First-principles data

ordered Cd0.5Hg0.5S0.5Se0.5 (#160), under uniaxial strain of -1% in the [0001] direction | Stillinger-Weber (force field) | strain-induced change in total energy: 0.677 meV atom⁻¹ | uniaxial stress σ (positive in tension): -0.820 GPa
BaZrS2 (#166), under uniaxial strain of +0.75% in the [1-100] direction | SevenNet-l3i5 (machine-learned potential) | strain-induced change in total energy: 0.193 meV atom⁻¹ | uniaxial stress σ (positive in tension): 0.353 GPa
HfZr2GeO8 (#82), (001) plane strained biaxially by +1% | DFT-PBEsol | strain-induced change in total energy: 3.168 meV atom⁻¹ | avg. in-plane stress (+ = tension): 4.919 GPa
ordered Sn0.75Ge0.25O2 (#12), under uniaxial strain of -3% in the [100] direction | rigid-ion Morse (force field) | strain-induced change in total energy: 6.503 meV atom⁻¹ | uniaxial stress σ (positive in tension): -6.102 GPa
Ti5Co11 (#99), (100) plane strained biaxially by +0.8% | PET-OMat-S (machine-learned potential) | strain-induced change in total energy: 0.823 meV atom⁻¹ | avg. in-plane stress (+ = tension): 1.389 GPa
pyrochlore cadmium pyrotantalate, (001) plane strained biaxially by -3% | DFT-PBEsol (remark: doubtful) | strain-induced change in total energy: 22.62 meV atom⁻¹
Mg3CdZn2O6 (#8), (001) plane strained biaxially by +2.4% | PBEsol+U (remark: doubtful: it includes the strain energy of another functional's geometry) | strain-induced change in total energy: 10.29 meV atom⁻¹
cadmium metaarsenate (#162), (0001) plane strained biaxially by +1.5% | PET-MAD-S 1.6+D3(BJ) (machine-learned potential) | strain-induced change in total energy: 6.509 meV atom⁻¹ | avg. in-plane stress (+ = tension): 6.231 GPa